Simulation summary

[rev-vdW-DF2] Al(CH3CH(CH2)CH3)Cl2(ads) on RuAl(110) terminated by a mixed Al/Ru layer: shortest interfacial Al–Ru bond, adsorbate Al to surface Ru = 2.64 angstrom, minimum Al(ads)-Al(surf) bond distance = 2.71 angstrom, shortest interfacial Cl–Ru bond, adsorbate Cl to surface Ru = 2.57 angstrom, internal Al-C bond length of the adsorbate = 1.99 angstrom, longest intra-adsorbate C-C bond length = 1.53 angstrom, internal C-H bond length of the adsorbate = 1.16 angstrom